compound & space group & functional & DFT bandgap difference (α-NaFeO₂ type minus original structure) [eV] & relative volume change on going to the α-NaFeO₂-type phase [%] \\
\hline
tetragonal silver indium sulfide & - & the relaxation of a second structure type (r2SCAN+rVV10) & -0.44 & -19.0 \\
Ga₂GeSb & I4̄2d & the relaxation of a second structure type (r2SCAN) & 0.00 & -17.7 \\